Calculated properties

a C dangling bond (backed by three Si) near the interface of SiO2 on the polar faces of 4H-SiC (model 2), 1.0 Å into the 4H-SiC from interface 2, the C face, (000-1), of 4H-SiC against SiO2 / HSE06 hybrid DFT (remark: one site in one model) / integrated spin density in charge state +1 0.00 μB / shortest bond distance from the C atom, to a neighbouring Si, charge state +1 1.863 Å / q_IAO(C), charge state +1 -0.60 e
In-on-Al substitutional defect near the amorphous Al2O3/amorphous InGaZnO4 heterointerface, at a depth of 0.2 Å in amorphous InGaZnO4 from interface 1, 5-fold coordinated by O / HSE06 hybrid DFT (remark: one site in one model) / integrated spin density in charge state 0 0.00 μB / shortest bond distance from the In atom, to a neighbouring O, charge state 0 1.992 Å / q_IAO(In), charge state 0 1.26 e